Simulation summary

- Au(100) (Fm-3m) on RbCl(100) (Fm-3m): r2SCAN+rVV10 shortest interatomic distance across the interface 2.85 angstrom, interfacial dipole energy 1.40 eV
- NdPt2(110) (Fd-3m) on SrSnO3(001) (Pnma), lattice match 2: r2SCAN+rVV10 shortest interatomic distance across the interface 2.24 angstrom, interfacial dipole energy -0.489 eV
- BaMoO3(100) (Pm-3m) on MgO(100) (Fm-3m): r2SCAN+rVV10 shortest interatomic distance across the interface 2.13 angstrom, interfacial dipole energy 0.537 eV
- P42/mnm MoO2(100) on Pmc21 AlGaN2(100) [wurtzite (11-20)], fit 2: r2SCAN+rVV10 shortest interatomic distance across the interface 1.75 angstrom, interfacial dipole energy 1.70 eV
- Mo2N(101) (I4_1/amd) on CdF2(111) (Fm-3m): r2SCAN+rVV10 shortest interatomic distance across the interface 2.07 angstrom, interfacial dipole energy -0.815 eV
- CaSe(100) (Fm-3m) on SrZrO3(100) (Pm-3m): r2SCAN+rVV10 shortest interatomic distance across the interface 2.36 angstrom, interfacial dipole energy 1.94 eV
- Pd2B(101) (Pnnm) on ScAl3N4(010) (Cm) [wurtzite (11-20)]: r2SCAN+rVV10 shortest interatomic distance across the interface 2.17 angstrom, interfacial dipole energy 1.36 eV
- W(110) (Im-3m) on MgO(100) (Fm-3m), lattice match 2: r2SCAN+rVV10 shortest interatomic distance across the interface 2.32 angstrom, interfacial dipole energy 2.13 eV
- LuRh2(110) (Fd-3m) on DyNiSb(110) (F-43m): r2SCAN+rVV10 shortest interatomic distance across the interface 2.32 angstrom, interfacial dipole energy 0.586 eV
- Ba2Nb5O9(001) (P4/mmm) on MgO(100) (Fm-3m): r2SCAN+rVV10 shortest interatomic distance across the interface 2.16 angstrom, interfacial dipole energy 0.190 eV
- TaN(10-11) (P-62m) on HfO2(110) (Fm-3m): r2SCAN+rVV10 shortest interatomic distance across the interface 1.89 angstrom, interfacial dipole energy 1.39 eV
- PtCoO2(01-12) (R-3m) on SnO2(110) (P4_2/mnm), lattice match 3: r2SCAN+rVV10 shortest interatomic distance across the interface 1.85 angstrom, interfacial dipole energy -1.08 eV